Task: estimate the r2SCAN+rVV10 result for t-PtBi<sub>2</sub>.
Answer: electronic density of states at the Fermi level N(E<sub>F</sub>) 0.30 per eV per atom

Task: estimate the r2SCAN+U result for Ca<sub>2</sub>NiPtO<sub>6</sub> (P2<sub>1</sub>/c).
Answer: density of states at the Fermi energy including spin-orbit interaction 0.33 per eV per atom